- Hf₆PtSn₂ (21-30) (P-62m): r²SCAN surface energy 1.93 J/m²